First-principles data

We ran r²SCAN on rhombohedral Al2O3 (alumina) (R-3c, no. 167) (corundum-type, isotropic in-plane tensile strain in (0001), zero stress normal to the plane) and found that its out-of-plane strain at 12% biaxial strain is -4.8 % and its out-of-plane strain at 14% biaxial strain is -5.4 %.

When hexagonal Ru (ruthenium) (P63/mmc, no. 194) ((0001)[1-100] shear superimposed on a constant hydrostatic tensile stress of 2 GPa, other stress components relaxed, stress and strain relative to the hydrostatic state) is calculated with r²SCAN, the strain normal to the shear plane at 1.4% shear strain is 0.0 %, the strain normal to the shear plane at 3.5% shear strain is 0.1 %, the strain normal to the shear plane at 7% shear strain is 0.4 %, the strain normal to the shear plane at 10.5% shear strain is 0.9 %, the strain normal to the shear plane at 12.2% shear strain is 1.1 % and the strain normal to the shear plane at 14% shear strain is 1.4 %.

We ran r²SCAN on orthorhombic TiSi2 (titanium disilicide) (Fddd, no. 70) (C54, lattice parameters b < a < c, pure shear stress on (001) in the [100] direction) and found that its strain normal to the shear plane at 21% shear strain is 1.7 %, its strain normal to the shear plane at 24.5% shear strain is 2.7 %, its strain normal to the shear plane at 26.2% shear strain is 3.2 % and its strain normal to the shear plane at 28% shear strain is 3.7 %.

When cubic C (carbon) (Fd-3m, no. 227) (pure shear stress on the (110) plane in the [1-10] direction) is calculated with r²SCAN, the strain normal to the shear plane at 1.4% shear strain is 0.0 %, the strain normal to the shear plane at 3.5% shear strain is 0.0 %, the strain normal to the shear plane at 7% shear strain is 0.0 %, the strain normal to the shear plane at 10.5% shear strain is -0.1 %, the strain normal to the shear plane at 14% shear strain is -0.1 % and the strain normal to the shear plane at 17.5% shear strain is -0.2 %.

We ran r²SCAN on an ordered alloy with Se on 1 of 16 Si sites in Si (Fd-3m) (neutral Si15Se cell of symmetry F-43m, in shear on (111) along [11-2], other stresses relaxed) and found that its strain normal to the shear plane at 37.6% shear strain is 0.0 %, its strain normal to the shear plane at 38.5% shear strain is 0.0 % and its strain normal to the shear plane at 39.4% shear strain is -0.1 %.

When Nb (Im-3m) (in shear on (001) along [100], other stresses relaxed) is calculated with r²SCAN, the strain normal to the shear plane at 1.4% shear strain is 0.0 % and the strain normal to the shear plane at 3.5% shear strain is -0.1 %.

When hexagonal AlN (aluminum nitride) (P63mc, no. 186) (wurtzite phase, sheared on the (0001) plane in the [1-100] direction at a fixed pressure of −2 GPa, remaining stresses relaxed, stress and strain measured from the hydrostatically loaded crystal) is calculated with r²SCAN, the strain normal to the shear plane at 1.4% shear strain is 0.0 %, the strain normal to the shear plane at 3.5% shear strain is 0.1 %, the strain normal to the shear plane at 7% shear strain is 0.3 %, the strain normal to the shear plane at 10.5% shear strain is 0.6 %, the strain normal to the shear plane at 14% shear strain is 0.9 % and the strain normal to the shear plane at 17.5% shear strain is 1.2 %.

When cubic Al (aluminum) (Fm-3m, no. 225) (under equibiaxial tensile strain in the (100) plane, relaxed along the normal) is calculated with r²SCAN, the out-of-plane strain at 9.5% biaxial strain is -9.6 % and the out-of-plane strain at 10% biaxial strain is -10.8 %.

We ran r²SCAN on cubic GaAs (gallium arsenide) (F-43m, no. 216) ((111)[11-2] shear at a constant hydrostatic pressure of 4 GPa, other stress components relaxed, stress and strain relative to the hydrostatic state) and found that its strain normal to the shear plane at 1.4% shear strain is 0.0 %, its strain normal to the shear plane at 3.5% shear strain is 0.0 %, its strain normal to the shear plane at 7% shear strain is 0.1 %, its strain normal to the shear plane at 10.5% shear strain is 0.1 %, its strain normal to the shear plane at 14% shear strain is 0.1 % and its strain normal to the shear plane at 17.5% shear strain is 0.1 %.

When Cu (Fm-3m) (under a constant hydrostatic pressure of 8 GPa, in shear on (111) along [11-2], other stresses relaxed, stress and strain counted from the hydrostatic state) is calculated with r²SCAN, the strain normal to the shear plane at 1.4% shear strain is 0.0 %, the strain normal to the shear plane at 3.5% shear strain is 0.0 %, the strain normal to the shear plane at 7% shear strain is 0.1 %, the strain normal to the shear plane at 10.5% shear strain is 0.2 %, the strain normal to the shear plane at 11.4% shear strain is 0.2 % and the strain normal to the shear plane at 12.2% shear strain is 0.2 %.

When cubic Ge (germanium) (Fd-3m, no. 227) (under equibiaxial tensile strain in the (111) plane, relaxed along the normal) is calculated with r²SCAN, the out-of-plane strain at 24% biaxial strain is -7.7 %.

When rhombohedral LiNbO3 (lithium niobate) (R3c, no. 161) (LiNbO3-type, (01-12)[0-111] shear, other stress components relaxed) is calculated with r²SCAN, the strain normal to the shear plane at 1.4% shear strain is 0.0 %, the strain normal to the shear plane at 3.5% shear strain is 0.2 %, the strain normal to the shear plane at 7% shear strain is 0.6 %, the strain normal to the shear plane at 10.5% shear strain is 1.4 %, the strain normal to the shear plane at 14% shear strain is 2.9 % and the strain normal to the shear plane at 15.8% shear strain is 4.2 %.

When an ordered substitutional alloy with C occupying 1/8 of the In sites in InP (indium phosphide) (F-43m, no. 216) (charge-neutral In7CP8 cell with F-43m symmetry, sheared on the (111) plane in the [11-2] direction, remaining stresses relaxed to zero) is calculated with r²SCAN, the strain normal to the shear plane at 1.4% shear strain is 0.0 %, the strain normal to the shear plane at 3.5% shear strain is 0.0 %, the strain normal to the shear plane at 7% shear strain is 0.0 %, the strain normal to the shear plane at 10.5% shear strain is 0.0 %, the strain normal to the shear plane at 14% shear strain is -0.1 % and the strain normal to the shear plane at 17.5% shear strain is -0.3 %.

We ran r²SCAN on ZrB2 (P6/mmm) (AlB2-type structure, in shear on (10-11) along [-12-10], other stresses relaxed) and found that its strain normal to the shear plane at 29.8% shear strain is 15.9 %.

When cubic Mo (molybdenum) (Im-3m, no. 229) (pure shear stress on the (112) plane in the [11-1] direction) is calculated with r²SCAN, the strain normal to the shear plane at 21% shear strain is 5.1 % and the strain normal to the shear plane at 24.5% shear strain is 5.8 %.

When Ta (Im-3m) (in biaxial tension in (100), equal strains in the plane, free along its normal) is calculated with r²SCAN, the out-of-plane strain at 15% biaxial strain is -13.3 %, the out-of-plane strain at 15.2% biaxial strain is -13.6 %, the out-of-plane strain at 15.5% biaxial strain is -13.8 %, the out-of-plane strain at 15.8% biaxial strain is -14.3 % and the out-of-plane strain at 16% biaxial strain is -15.3 %.